Simulation summary

zinc-blende gallium arsenide in F-43m, No. 216, interstitial Mg atom (Mg_i), charge +2 / r2SCAN / on-site force constant of Mg (in any direction) 7.2 eV/Å²